Computed values

TaTiCN [Pmm2, #25] | DFT (PBEsol) (remark: doubtful) | electron-phonon resistivity at 300 K 80 micro-ohm cm